Calculated properties

| Formula | Space group | Case | Method | Remark | Result | observed |
|---|---|---|---|---|---|---|
| BAs<sub>0.923</sub>N<sub>0.077</sub> | F-43m, No. 216 | randomly substituted solid solution | DFT-HSE06 | - | computed E<sub>gap</sub> 1.46 eV | - |
| ZnO (zinc oxide) | - | point defect Li<sub>Zn</sub> | DD-RSH-CAM | further charges may be stable | (0/+) defect level above the top of the valence band 0.67 eV; donor ionization energy (0/+) 3.25 eV; acceptor ionization energy (−/0) 1.42 eV; (−/0) defect level below the bottom of the conduction band 2.50 eV | ZnO (P63mc): defect level above the valence band 300 meV (for Li, acceptor, Zn site), defect level above the valence band 0.15 eV (for Li, acceptor, shallow state, EPR) |
| monoclinic La<sub>2</sub>Mo<sub>3</sub>O<sub>12</sub> (lanthanum(III) molybdate) | C2/c, No. 15 | (110) surface plane, terminated by O over half a plane of O, MoO, half a plane of O and O, from the bulk band edges | DFT-r2SCAN | - | VBM depth below vacuum 8.45 eV | - |
| HfN0.233C0.767 | Fm-3m | random alloy | DFT-r2SCAN | - | E<sub>form</sub> -1.33 eV per atom | - |
| chalcostibite copper antimony disulfide | - | (001) surface plane, terminated by CuS over S, from the bulk band edges | r²SCAN+rVV10 | - | VBM depth below vacuum 5.26 eV | CuSbS2 (Pnma): ionisation energy 4.98 eV (surface cleaned in vacuo, no thermal treatment, Sb- and S-rich surface, XPS) |
| rhombohedral LaBa<sub>2</sub>SbO<sub>6</sub> | R-3, No. 148 | point defect Si<sub>Sb</sub>, at the defect's most favorable μ limit | r²SCAN with HSE06 band edges | - | defect formation energy with E<sub>F</sub> halfway between the VBM and CBM 2.18 eV | - |
| CuTb3SiSe7 | P6_3 | Co_{Cu} | r²SCAN with HSE06 band edges | - | ZPL energy for electron capture by the +1 charge state 1.43 eV; d<sub>FC</sub> (electron capture, initial charge state +1) 0.31 eV; average phonon energy for electron capture in charge state +1 15 meV; Huang–Rhys factor (lower bound) for electron capture in the +1 charge state 20.5; classical nonradiative multiphonon (NMP) barrier for electron capture in charge state +1 1.03 eV; luminescence peak if a centre of charge +1 captures an electron radiatively 1.13 eV | - |
| monoclinic SrV<sub>2</sub>O<sub>6</sub> (strontium metavanadate) | C2/m, No. 12 | point defect Cr<sub>V</sub> | r²SCAN with HSE06 band edges | The perfect crystal gains by a distortion that a defect or a carrier set off in another calculation, so it is probably unstable at 0 K, and these numbers are for the undistorted form | N<sub>unpaired</sub> (q = +1) 0.00; N<sub>unpaired</sub> (q = 0) 1; N<sub>unpaired</sub> (q = -1) 2 | - |